First-principles data

Stillinger-Weber (force field) run on ordered CdSe₀.₂Te₀.₈ [I-4] finished: atomic volume = 33 Å^3/atom
DD-PBE0 run on CdBeO₂ [I-42d], uniaxial [100] strain of -1% finished: theoretical band gap = 3.2 eV
PET-OMAD-S (machine-learned potential) run on Hg₃ZnSSeTe₂ [Cm] finished: shear modulus (VRH average) = 14.85 GPa, polycrystalline Young's modulus (Hill) = 40.41 GPa, highest Γ-point phonon frequency of the simulation cell = 277.5 1/cm, alloy formation enthalpy from the I-42m parent compounds Hg₄SSeTe₂ and Zn₄SSeTe₂ = 2.379 meV per atom, ν (Hill average) = 0.360, longitudinal sound speed in the polycrystalline material = 3.026 km s⁻¹
HSE run on PbCuSc [F-43m], cell parameters taken from ScAuPb finished: theoretical band gap = 0.0 eV